First-principles data

interstitial-type H defect near the boundary of non-crystalline Al2O3 on non-crystalline SiO2, distance to interface 2 = 3.5 Å, in a-SiO2, CN(O) = 1 at q = +1, CN(Al) = 2 at q = -1 by TASK (remark: one site in one model; a metastable level in HSE06; its depth differs with its charge; the same calculation in HSE06 missed its lab check) => E(0/-1) − EV, with EV of amorphous Al2O3 1.57 eV